Simulation summary

We ran HSEsol on Cs2OsBr6 [Fm-3m] and found that its highest spin moment of any atom is 1.288 Bohr magnetons. We ran GFN1-xTB (tight binding) on simple cubic Si (at p = 10 GPa) and found that its elastic tensor component C$_{44}$ is 51.94 GPa.